1. 4H-carborundum, Mo at the Si position (MoSi), Si_k site, net magnetic moment 0 μB when the charge is +2 and 1 μB when it is +1: r2SCAN (remark: such barriers missed their lab check, and real ones can be far lower) classical capture barrier from the configuration-coordinate curves (hole capture at charge +1) 0.00 eV, Marcus capture barrier (hole capture at charge +1) 0.00 eV